Computed values

With r2SCAN+rVV10, we obtain for the reaction P-O + NH3 → P-NH2 + H-O of one molecule with one P-O bond in BPSG with an atomic ratio B:P:Si = 3:2:14 (modeled as Si28B6P4O75) (one 1.56 Å bond chosen for a low-energy saddle point, first coordination shell 4 O around the attacked P and 1 B + 1 P around the leaving O, whose bond angle is 110°) (remark: this method missed its lab check on reaction energies; the glass is a bond-switching model; other bonds change too; includes a lasting rearrangement of the glass) a Gibbs energy of reaction Δ_rG (25 °C, all partial pressures 1 bar) of 0.40 eV, a Gibbs energy of reaction Δ_rG (400 °C, all partial pressures 1 bar) of 1.01 eV and a Gibbs energy of reaction Δ_rG (900 °C, all partial pressures 1 bar) of 1.76 eV.

With r2SCAN+rVV10, we obtain for the reaction Si-H + H2O → Si-OH + H2 of one molecule with one Si-H bond in a-SiCN:H with 39 at.% H (modeled as Si36N22C28H54) (for cleavage of one typical Si–H bond of length 1.49 Å, Si center bound to 1 H, 1 N and 2 C, departing H bound to 1 Si) (remark: this method missed its lab check on reaction energies; the glass is a bond-switching model) a Gibbs free energy of reaction at 25 °C with the byproduct released to the gas phase and each gas at 1 bar of -1.00 eV, a Gibbs free energy of reaction at 400 °C with the byproduct released to the gas phase and each gas at 1 bar of -0.86 eV and a Gibbs free energy of reaction at 900 °C with the byproduct released to the gas phase and each gas at 1 bar of -0.71 eV.